DFT results

Antimony at the bismuth position in cubic CsBi<sub>2</sub> (space group Fd-3m, cubic) (6.25% Sb-doped) was studied in DFT (PBE) (remark: doubtful: differences from other cells or methods may come from unequal k-meshes, smearings or other settings), where its density of states within about 0.4 eV of the Fermi level equals 0.377 states/eV per atom.

A two-dimensional crystal of trigonal arsenic(III) iodide (space group P-31m, trigonal) (4-layer) was studied in PBE+D3(BJ), where its theoretical band gap equals 1.95 eV. When bulk AsI3 (R-3) is measured, the band gap is 2.31 eV (90 K, indirect, optical absorption).

Nitrogen at the oxygen position (next to 1 Ge and 2 Hf) in orthorhombic hafnium germanate (space group Cmmm, orthorhombic) (25% N-doped) was studied in DFT (r2SCAN), where its net spin moment of the cell equals 1 μB and its largest spin moment on one atom equals 0.580 μB.

Within DFT (LDA), the rhombohedral PdPtTe<sub>2</sub> (11-20) surface (space group R3m, rhombohedral) (8.0 Å thick) is found to have a work function of 5.09 eV.

A two-dimensional crystal of monoclinic ordered InTe<sub>0.5</sub>Se<sub>0.25</sub>S<sub>0.25</sub> (space group Cm, monoclinic) (1-layer-thick film) was studied in PBEsol+D3 (remark: doubtful: it includes the strain energy of another functional's geometry), where its formation energy equals -0.31 eV per atom.

Within DFT (PBEsol), a film with its surfaces parallel to the (100) planes of LaCuAl<sub>3</sub> (around 8 Å in thickness) is found to have a work function of 3.96 eV.

monoclinic Na<sub>3</sub>Cl<sub>2</sub>Br (space group C2/m, monoclinic) was studied in DFT (PBEsol), where its density equals 2.603 g/cm³, its mean distance to the nearest neighbour equals 2.810 Å and its mean distance from Na to its 6 nearest neighbours equals 2.860 Å.

Within DFT (PBEsol), the (10-10) surface of TaN (space group P-62m) (7.5 Å film) is found to have a mean distance to the nearest neighbour of 2.076 Å, a distance between the film's outermost nuclei of 5.589 Å and a shortest distance between two atoms of 2.042 Å.

Within DFT (PBEsol), orthorhombic FeGeSi (space group Ima2, orthorhombic) is found to have a volume of 13.0 Å³ per atom.

Within SevenNet-l3i5 (machine-learned potential), chromium at the molybdenum position in tetragonal ordered W<sub>0.6</sub>Mo<sub>0.4</sub> (space group I4/mmm, tetragonal) (1 out of 10) is found to have a substitution energy of 0.34 eV.

A two-dimensional crystal of monoclinic ordered SnS<sub>1.5</sub>Se<sub>0.5</sub> (space group P2<sub>1</sub>/m, monoclinic) (1-layer-thick film) was studied in r2SCAN+D3(BJ), where its theoretical band gap equals 1.41 eV.

A neutral Se vacancy (site 2 of 2) in Ge2SSe3 (space group C2) (48-atom cell) was studied in DFT (PBE), where its theoretical widest gap near the Fermi level equals 1.158 eV and its theoretical gap between filled and empty levels equals 1.158 eV.

Within optB88-vdW, the monoclinic BaGa<sub>2</sub>As<sub>2</sub> (010) surface (space group P2<sub>1</sub>/c, monoclinic) (20.2 Å thick) is found to have an electron affinity of 3.57 eV.

A two-dimensional crystal of molybdenum(IV) sulfide was studied in PBE0@PBE, where its ionization energy equals 6.43 eV.

A two-dimensional crystal of monoclinic ordered GeSb<sub>2</sub>Se<sub>1.5</sub>Te<sub>2.5</sub> (space group Cm, monoclinic) (1-layer-thick film) was studied in rev-vdW-DF2 (remark: doubtful), where its electron affinity equals 5.42 eV.

the hexagonal rhenium (10-10) surface (space group P6<sub>3</sub>/mmc, hexagonal) (9.6 Å thick) was studied in DFT (PBE), where its density of states within about 0.2 eV of the Fermi level equals 0.906 states/eV per atom.

hexagonal SrFCl (space group P6<sub>3</sub>/mmc, hexagonal) was studied in SevenNet-0 (machine-learned potential), where its formation energy equals -3.22 eV per atom.

Within PBE+D3(BJ), a two-dimensional crystal of 4H-tin(IV) sulfide (2-layer) is found to have an ionization energy of 6.73 eV. As measured, SnS2 (P-3m1) has an ionisation energy of 6.44 eV (single crystal, 300 K, slight surface contamination, possible band bending, XPS).

Within DFT (PBE), orthorhombic CaSi<sub>4</sub> (space group Fmmm, orthorhombic) is found to have a density of 2.702 g/cm³, a mean distance to the nearest neighbour of 2.611 Å, a lattice constant c of 8.690 Å and a mean distance from Si to its 5 nearest neighbours of 2.568 Å.

orthorhombic CoNiRuSi<sub>6</sub> (space group Imm2, orthorhombic) was studied in DFT (PBEsol), where its mean distance from Ru to its 8 nearest neighbours equals 2.421 Å.

A neutral Ga vacancy (site 2 of 2) in InGa2Al2N5 (space group R3m) (30-atom cell) was studied in B3LYP, where its theoretical widest gap near the Fermi level equals 1.271 eV, its theoretical gap between filled and empty levels equals 0.820 eV, its net spin moment of the cell equals 2.997 μB and its largest spin moment on one atom equals 0.519 μB.

NaLaZr2O6 (space group Imm2) was studied in DFT (PBEsol), where its volume equals 13.3 Å³ per atom.

Within optB88-vdW, copper at the nickel position in tetragonal Hf<sub>2</sub>PtNiGe<sub>2</sub> (space group P-4m2, tetragonal) (1 out of 4) (remark: doubtful: it includes the strain energy of another functional's geometry) is found to have a substitution energy of 1.50 eV.

Within DFT (PBE), GaAl4BAs6 (space group Cm) (remark: doubtful: the gap is so narrow that the bands may be inverted) is found to have an electron effective mass of 0.09 electron masses.

CdCl2-type cobalt dichloride (space group R-3m, rhombohedral) was studied in rev-vdW-DF2, where its lattice constant a equals 3.477 Å, its lattice constant c equals 17.14 Å, its density equals 3.604 g/cm³, its mean distance to the nearest neighbour equals 2.415 Å and its mean spacing of the layers equals 5.712 Å. As measured, it has a = 3.544 Å (CdCl2 type) and a density of 3.356 g/cm³ (given as specific gravity).

Within DFT (PBE), the (11-20) surface of GaBP2 (space group P3m1) (8.8 Å film) is found to have a theoretical band gap of 0.63 eV.

Within PBE+D3, CsRbAgInCl6 (space group F-43m) (remark: doubtful: it includes the strain energy of another functional's geometry) is found to have a formation energy of -1.65 eV per atom.

Within PET-OMAD-S (machine-learned potential), a neutral native indium interstitial in trigonal GaIn<sub>2</sub>AsSb<sub>2</sub> (space group P3m1, trigonal) (24-atom host supercell, chemical potentials taken from the elemental phases) is found to have a formation energy of 1.21 eV.

A two-dimensional crystal of monoclinic ordered Sn<sub>0.5</sub>Ge<sub>0.5</sub>S<sub>0.5</sub>Se<sub>0.5</sub> (space group Pm, monoclinic) (1-layer-thick film) was studied in rVV10, where its mean distance to the nearest neighbour equals 2.575 Å, its height between the outermost atoms equals 2.718 Å, its lattice constant a equals 4.057 Å and its lattice constant b equals 4.353 Å.

Within DFT (LDA), the hexagonal titanium(II) sulfide (11-20) surface (space group P-6m2, hexagonal) (6.5 Å thick) is found to have a work function of 3.86 eV.

Antimony at the selenium position (site 2 of 3) in trigonal SnPt<sub>2</sub>Se<sub>6</sub> (space group P-3m1, trigonal) (16.7% Sb-doped) was studied in r2SCAN+D3(BJ), where its lattice constant a equals 3.733 Å, its lattice constant c equals 17.61 Å, its mean distance from the doped site to its 3 nearest neighbours equals 3.019 Å and its change in volume per atom equals 3.706 %.

The (110) surface of LaPtGe (space group I41md) (7.6 Å film) was studied in WC, where its work function equals 3.59 eV.